DFT results

Formula & Symmetry & Case & Theory & Remark & Result \\
\hline
Cu & Fm-3m & cleavage through a sheet of Rh on Cu sites in the (111) plane, 4.52 Rh per nm² or 1 per 4 primitive cells of the plane, neutral cell, cut between atomic planes 2.06 Å apart, with Rh on the relaxed surface after cleaving & DFT (r2SCAN) & - & work function (of the face with Rh) 4.93 eV \\
Al-substituted Ir(111) with 25% Al in the first atomic layer & - & - & RPBE & the added element's arrangement is assumed & work function 5.09 eV \\